{"compound": "CuKSe", "space_group": "#194", "method": "HSE12", "calculated VBM–CBM gap [eV]": 1.71}
{"compound": "VTe2", "space_group": "#205", "method": "DFT-r2SCAN", "calculated VBM–CBM gap [eV]": 0.46}